formula & symmetry & system & functional & calculated band gap [eV] \\
\hline
rhombohedral magnesium nickel oxide (Mg$_5$Ni$_3$O$_8$) & R$\bar{3}$m, #166 & ++− spin pattern & B3LYP & 4.6 \\